DFT results

| Crystal | Symmetry | Theory | Theoretical band gap [eV] |
|---|---|---|---|
| CuMgAs2O7 | No. 14 | r²SCAN+U | 2.60 |